Computed values

formula  symmetry  case  functional  density of states within about 0.4 eV of the Fermi level [states/eV per atom]
Y2Pt2Pd4B  I4/mmm  neutral Pd vacancy, 36-atom cell  r2SCAN  0.324